Computed values

Within r²SCAN ΔSCF, an O atom (neighbours Ga at 2.04 Å (which has 5 O), Zn at 2.10 Å (5 O), In at 2.25 Å (5 O), In at 2.29 Å (5 O); 3.76 Å from the defect) at an O vacancy holding one H (charge -1; as H on metal; the missing O was bonded to 2 In and 2 Zn; nearest metals Zn at 1.9 Å, In at 2.0 Å, In at 2.5 Å, Zn at 2.8 Å and In at 3.5 Å) in a-InGaZnO4 (cooling rate 270 K/ps) (remark: not checked against measurements; a learned potential made the glass; metals trap two of the electrons, and in HSE06 such forms are almost never as stable as charge +1; includes a lasting rearrangement of the glass; without the cell's charged background, about 0.2 eV higher per unit of positive charge) is found to have an O 1s core-level shift (CLS) from the mean O binding energy in the pristine film of -0.66 eV.